gas-phase dissociation SiH2(NMe2)2 → SiH(NMe2)2 + H by ωB97M-V//ωB97X-D3(BJ) (remark: not checked against measurements) → bond dissociation energy at 0 K 3.96 eV
gas-phase dissociation AlMe2(tBu) → AlMe2 + tBu by r²SCAN-D4//ωB97X-D3(BJ) (remark: not checked against measurements) → bond dissociation energy at 0 K 2.59 eV
reaction SiF2(OSiH3)(g) → SiF(OSiH3)(g) + F(g) by PBE0-D3(BJ)//ωB97X-D3(BJ) (remark: not checked against measurements) → bond dissociation energy at 0 K 4.57 eV
the gas-phase dissociation Co(CO)3(NO) → Co(CO)3 + NO by B2GP-PLYP-D3(BJ)//ωB97X-D3(BJ) (remark: not checked against measurements; spin-contaminated) → bond dissociation energy at 0 K 1.85 eV
gas-phase dissociation RhCp(CO)(OH2) → RhCp(CO) + H2O by PBE0-D3(BJ)//ωB97X-D3(BJ) (remark: not checked against measurements; a ground state's spin is unsure) → bond dissociation energy at 0 K 0.73 eV
the gas-phase dissociation PF2Br → PF2 + Br by PBE0-D3(BJ)//ωB97X-D3(BJ) (remark: not checked against measurements) → bond dissociation energy at 0 K 2.97 eV
dissociation of gaseous CH3CO into CO and CH3, parent molecule: acetyl radical by CCSD(T)//ωB97X-D3(BJ) (remark: not checked against measurements) → bond dissociation energy at 0 K 0.36 eV
reaction SnCl3(NH2)(g) → SnCl2(NH2)(g) + Cl(g) by PBE0-D3(BJ)//ωB97X-D3(BJ) (remark: not checked against measurements) → bond dissociation energy at 0 K 3.51 eV
reaction HNC(g) → NH(g) + C(g), parent molecule: hydrogen isocyanide by B2GP-PLYP-D3(BJ)//ωB97X-D3(BJ) (remark: not checked against measurements) → bond dissociation energy at 0 K 8.96 eV
reaction AlClBr(g) → AlBr(g) + Cl(g) by CCSD(T)//ωB97X-D3(BJ) (remark: not checked against measurements) → bond dissociation energy at 0 K 2.98 eV
the gas-phase dissociation AlPhCl2 → AlCl2 + Ph by CCSD(T)//ωB97X-D3(BJ) (remark: not checked against measurements) → bond dissociation energy at 0 K 4.09 eV
gas-phase dissociation AlMe(NHtBu) → Al(NHtBu) + CH3 by r²SCAN-D4//ωB97X-D3(BJ) (remark: not checked against measurements) → bond dissociation energy at 0 K 1.79 eV